First-principles data

r²SCAN gives a regular O atom (as a self-trapping site) near the interface of SiO2 on the polar faces of 4H-SiC (model 3) (1.1 Å into a-SiO2 from interface 1, SiO2/4H-SiC(0001) (Si face), 2 Si neighbors) (remark: one site in one model; shallow levels aren't counted) an energetically favoured defect charge q throughout the energy gap of 4H-SiC of 0.00 e.